Simulation summary

Compound; Case; Functional; Remark; log10 of the site-normalised net rate (s⁻¹) at 150 °C, parallel reactions not considered; log10 of the site-normalised net rate (s⁻¹) at 250 °C, parallel reactions not considered; log10 of the site-normalised net rate (s⁻¹) at 350 °C, parallel reactions not considered
amorphous HfO2 film surface with an areal OH density of 6.7/nm²; "reaction Hf(NMe2)4 → HfC8H24N4(H)* (in which the surface's O-H bond parts, with what it took from the surface in brackets; Hf(NMe2)4 = tetrakis(dimethylamido)hafnium) at a full inhibitor layer of 1,2-ethanedithiol (bound by ethanedithiol + OH* → C2H5S2* + H2O; 3.3 per nm²), in-plane cell area 1.19 nm², pressure of the gas 10 Pa"; transition-state theory on r²SCAN+rVV10; "not checked against measurements; one patch of a glass that a learned potential made; other bonds change too; the product can fall back, so it assumes a further step that takes 1 s; with estimated vibrations"; -7.0; -9.7; -11.5